Task: estimate the r2SCAN+U+rVV10 result for CrF4 [#14].
Answer: effective hole mass along a direction tilted 9° from the c axis 12 mₑ, hole mass along the b-axis 18 mₑ and hole eff. mass (9° from bc-plane normal) 38 mₑ

Q: What does r2SCAN+rVV10 give for C12H16N2O3 [P-1]?
A: The effective hole mass along a direction 4° from the a axis is 1.8 mₑ and the hole effective mass at 15° from the normal to the ac plane is 22 mₑ.

Task: estimate the r2SCAN+U result for Na3Mn2PuO6 [C2/m].
Answer: effective hole mass along a direction 2° from the a axis 5.7 mₑ, hole mass along the b-axis 6.8 mₑ and valence-band hole effective mass at an angle of 2° to the reciprocal axis c* 46 mₑ

Task: estimate the r2SCAN result for chalcopyrite NaPN2 [#122].
Answer: hole effective mass m_h* in the (001) plane 2.2 mₑ and hole effective mass along the c axis 1.8 mₑ

Task: estimate the r2SCAN+rVV10 result for ReHg2Br8 [#12].
Answer: effective mass of holes at an angle of 5° to [101] 1.1 mₑ, hole mass along the b-axis 14 mₑ and valence-band hole effective mass at an angle of 24° to the reciprocal axis c* 27 mₑ

Q: What does r2SCAN+U give for CoFr2SiO4 [#36]?
A: The hole effective mass along the c axis is 4.9 mₑ and the a-axis hole effective mass is 9.9 mₑ.

Task: estimate the r2SCAN+rVV10 result for TaTlCl6 [#15].
Answer: effective hole mass along a direction 3° from the a axis 4.2 mₑ, valence-band hole effective mass at an angle of 3° to the reciprocal axis c* 8.0 mₑ and hole mass along the b-axis 9.2 mₑ

Q: What does r2SCAN give for HfAgKS3 [#11]?
A: The hole mass along the b-axis is 0.48 mₑ, the effective hole mass m_h parallel to [101] is 1.5 mₑ and the effective mass of holes at an angle of 6° to [10−1] is 46 mₑ.